Computed values

- wurtzite Al0.86Sc0.14N(0001) capacitor with shorted WSi2(110) electrodes, 8 cation planes thick, ordered alloy with zigzag chains of the rarer cation, tetragonal WSi2 strained to fit the film, abrupt single-domain model, at the interface that the polarization points toward: r2SCAN+rVV10 (remark: not checked against measurements; the electrode is strained by up to 7.7%; an electrode reconstructed) number of contacts from film Al to electrode Si, normalized by interface area 4.9 per nm², minimum distance between Al in the film and Si in the electrode 2.53 Å, mean contact distance between the film's aluminum and the electrode's silicon atoms 2.60 Å, number of contacts from film Al to electrode W, normalized by interface area 6.6 per nm², minimum distance between Al in the film and W in the electrode 2.71 Å, mean contact distance between the film's aluminum and the electrode's tungsten atoms 2.95 Å